Calculated properties

2H delafossite CuInO2, +3.6% biaxial strain parallel to (0001), zero out-of-plane strain
functional: r²SCAN+D3(BJ)
strain energy: 27.95 meV per atom
average in-plane normal stress (+ tensile, − compressive): 8.508 GPa